r2SCAN+rVV10 gives an O atom (in C4H10AlO4; bonded to H and O; accepting an H bond from O, donating an H bond to O) of the adsorbed product of the step O-AlMe(OiPr)* + O3 → O-AlMe(OCMe2-OOOH)* (earlier: AlMe2(OiPr) monomer binds at O-H and loses Me as CH4) on hydroxylated α-Al2O3(0001) (15.3 bridging OH/nm²) (coverage 0.73 per nm²) (remark: the product may have lower forms) an O-H bond distance of 0.98 Å, an O–O bond length of 1.45 Å, a r(H···A) as hydrogen-bond acceptor from O–H of 1.99 Å, a H-bond distance between its own H and the accepting O atom of 1.96 Å and a height above the topmost non-hydrogen atom of the adsorbate-free surface of 2.7 Å.
r2SCAN+rVV10 gives a surface O atom (bonded to H and 2 Hf; 0.1 Å above the adsorbate-free surface's top heavy atom) beside reacted EtCOOH (split into C3H5O2 (on Hf) and H (on O)) on clean (-111) face of HfO2 in the monoclinic phase (coverage 0.76 per nm²) (remark: other products may be lower) an O-H bond distance of 0.96 Å, a shortest O-Hf bond distance of 2.16 Å and an O-Hf bond length (max) of 2.20 Å.
r2SCAN+rVV10 predicts that a surface O atom (bonded to H and 2 Zn; 0.2 Å above the adsorbate-free surface's top heavy atom) beside intact adsorbed EtSH on hydroxylated wurtzite ZnO(0001), with 5.6 bridging OH per nm² (coverage 0.92 per nm²) (remark: the slab has an unscreened polarization field; at best metastable, as a reacted form is lower; a bond of the surface opens) has an O-H bond distance of 0.96 Å, a shortest O-Zn bond distance of 2.04 Å and an O-Zn bond length (max) of 2.11 Å.